Calculated properties

Crystal & Space group & System & Method & Remark & Result \\
\hline
hexagonal-diamond germanium & - & P$_\text{Ge}$, at the chemical potential limit most favorable to the defect & r2SCAN with HSE06 band edges & further charges may be stable & formation energy with Fermi level at valence band top (charge +1) 0.34 eV; formation energy with Fermi level at valence band top (charge 0) 0.72 eV; formation energy with Fermi level at valence band top (charge -1) 1.88 eV \\
Ba$_{3}$TiO$_{5}$(100) surface & #140 & outermost layer Ba, subsurface 2 O, from the bulk band edges & hybrid DFT (HSE06) & - & ionization energy 2.64 eV \\
GaTaO$_{4}$ (gallium tantalate) & #12 & (111) facet, outermost layer O, subsurface TaO and Ga & DFT (r2SCAN) & - & surface energy 0.67 J/m2 \\
Sn$_{2}$O$_{3}$ (tin sesquioxide) & #12 & - & r2SCAN+rVV10 & - & exfoliation energy 21.9 meV/Å²; exfoliation energy 52 meV/atom; layer ionisation energy 5.63 eV \\
Y$_{6}$MnGe$_{2}$S$_{14}$ & #143 & - & DFT (r2SCAN) & - & nearest neighbours (Ge–S) 2.19 Å; nearest neighbours (Mn–S) 2.53 Å; nearest neighbours (Y–S) 2.71 Å \\
monoclinic HfO2 & P21/c & F on O's site next to Nb on Hf's site & DFT (r2SCAN) & some electrons of F_O–Nb_Hf(-3) may be the host's own & transition level above valence band (0/-3) 4.72 eV \\
Ba$_{3}$InSe$_{4}$Br & #140 & Ba$_\text{In}$, at the chemical potential limit most favorable to the defect & r2SCAN+rVV10 with HSE06 band edges & - & formation energy with Fermi level in mid gap 2.78 eV \\
Mg$_{2}$SiO$_{4}$ (magnesium orthosilicate) & #36 & Li$_\text{Mg}$, Wyck. 4a, frac. coords. 0 0.36 0.17, most defect-favoring growth limit & r2SCAN with HSE06 band edges & further charges may be stable & formation energy with Fermi level at valence band top (charge +1) 1.82 eV; formation energy with Fermi level at valence band top (charge 0) 1.01 eV; formation energy with Fermi level at valence band top (charge -1) 2.51 eV \\
CdSnAsP & #24 & C$_\text{As}$, at the chemical potential limit most favorable to the defect & r2SCAN+rVV10 with HSE06 band edges & - & formation energy with Fermi level at valence band top (charge +1) 3.60 eV; formation energy with Fermi level at valence band top (charge 0) 3.13 eV; formation energy with Fermi level at valence band top (charge -1) 3.16 eV \\
AgGa$_{0.367}$Al$_{0.633}$O$_{2}$ & #166 & randomly substituted solid solution & DFT (r2SCAN) & - & mean nearest neighbour distances (Ga–O) 1.99 Å; mean nearest neighbour distances (Al–O) 1.92 Å \\
CaPtSi(201) surface & #198 & outermost layer Pt, subsurface Pt and Si & DFT (r2SCAN) & - & outer atoms move out from slab middle (Pt) -0.83 Å \\
chalcopyrite silver aluminum telluride(102) surface & - & outermost layer Te, subsurface Ag$_{2}$Al$_{2}$Te$_{2}$ & r2SCAN+rVV10 & - & empty surface states below conduction bottom 0.25 eV; tensile surface stress averaged over directions 0.4 N/m \\